DFT results

At the r2SCAN+rVV10 level, the reaction Hf(MeCp)2Me2 → C14H19Hf* + H* (by C-H scission; Hf(MeCp)2Me2 = dimethylbis(methylcyclopentadienyl)hafnium) at a full inhibitor layer of aniline (bound by aniline → C6H6N* + ½ H2; 1.9 per nm²), less one molecule per cell, on clean ruthenium (0001) surface (lateral cell area: 1.57 nm²) shows a Bader charge on the reacting Ru atom in the transition state of 0.07 e, a Bader charge on the reacting C atom in the transition state of -0.34 e and a Bader charge on the reacting H atom in the transition state of -0.04 e.
According to r2SCAN+rVV10, the reaction CoCp2 → C10H9Co* + H* (by C-H scission, and then H2O leaves to the gas, taking the surface's OH with it; CoCp2 = bis(cyclopentadienyl)cobalt) on model ruthenium native oxide, disordered RuO₂ on Ru(0001), OH density 3.8 per nm² (lateral cell area: 1.57 nm²) (remark: one patch of a glass that a learned potential made) has a Bader charge on the reacting Ru atom in the transition state of 1.30 e, a Bader charge on the reacting O atom in the transition state of -1.14 e, a Bader charge on the reacting C atom in the transition state of -0.30 e and a Bader charge on the reacting H atom in the transition state of 0.51 e.
According to r2SCAN+rVV10, the reaction O-H* + RuO4 → O-RuO3(OH)* on hydroxyl-covered hexagonal La₂O₃(0001) (OH coverage 10.0 nm⁻²) (lateral cell area: 1.20 nm²) (remark: the slab has a lower form; the surface has many forms, and lower ones may exist) has a Bader charge on the reacting Ru atom in the transition state of 2.42 e.
According to r2SCAN+rVV10, the reaction Ru(cymene)(chd·H)* + H2 → Ru(chd·H)(H2)* + cymene (with the co-reactant's H-H bond parted) on hydroxylated monoclinic ZrO2(-111), with 4.5 bridging OH per nm², carrying the product of O-H* + Ru(cymene)(chd) → O-Ru(cymene)(chd·H)* (lateral cell area: 1.33 nm²) (remark: the saddle covers only part of the step) has a Bader charge on the reacting Ru atom in the transition state of 0.92 e.
At the r2SCAN+rVV10 level, the reaction Ru(acac)2(CO)* + H2 → RuH(acac)(CO)* + Hacac on amorphous TiO2 with 4.1 OH per nm², carrying the product of Ru(acac)2(CO)2 → Ru(acac)2(CO)* + CO (1.46 nm² cell) (remark: one patch of a glass that a learned potential made) shows a Bader charge on the reacting Ru atom in the transition state of 1.24 e.
According to r2SCAN+rVV10, the reaction Ru(acac)2(CO)2 → Ru(acac)2(CO)* + CO* (Ru(acac)2(CO)2 = bis(acetylacetonato)dicarbonylruthenium) on clean platinum (111) surface (lateral cell area: 1.67 nm²) has a Bader charge on the reacting Ru atom in the transition state of 1.27 e and a Bader charge on the reacting C atom in the transition state of 1.05 e.
At the r2SCAN+rVV10 level, the reaction Ru(chd)(CO)2* + H2 → Ru(chd)(CO)(H2)* + CO on amorphous Al₂O₃ with 7.2 OH per nm² on which Ru(chd)(CO)₃ has adsorbed as Ru(chd)(CO)₂* with release of CO (lateral cell area: 1.11 nm²) (remark: one patch of a glass that a learned potential made; the slab has a lower form) shows a Bader charge on the reacting Ru atom in the transition state of 0.76 e and a Bader charge on the reacting C atom in the transition state of 1.10 e.
At the r2SCAN+rVV10 level, the reaction O-H* + RuO4 → O-RuO3(OH)* on GaN(0001) with three OH and one H₂O per four surface Ga atoms (lateral cell area: 1.05 nm²) (remark: other bonds change too; the polar slab has an unscreened field; the slab has a lower form) shows a Bader charge on the reacting Ru atom in the transition state of 2.47 e.
At the r2SCAN+rVV10 level, the reaction Ru(dmpd)* + H2 → RuH* + Hdmpd on amorphous Si3N4 with 4.3 NH2 and 4.3 NH per nm², carrying the product of N-H* + Ru(dmpd)2 → N-Ru(dmpd)* + Hdmpd (lateral cell area: 1.16 nm²) (remark: one patch of a glass that a learned potential made; the precursor's own reaction is doubtful; the saddle covers only part of the step; the slab has a lower form) shows a Bader charge on the reacting Ru atom in the transition state of 0.83 e.
According to r2SCAN+rVV10, the reaction Ru(dmpd)* + H2 → RuH* + Hdmpd on amorphous Ta₂O₅ with 4.7 OH/nm² after O-H* + Ru(dmpd)2 → O-Ru(dmpd)* + Hdmpd (lateral cell area: 1.27 nm²) (remark: one patch of a glass that a learned potential made; the precursor's own reaction is doubtful; the reference surface relaxed to a lower form; the saddle covers only part of the step; the slab has a lower form) has a Bader charge on the reacting Ru atom in the transition state of 0.98 e.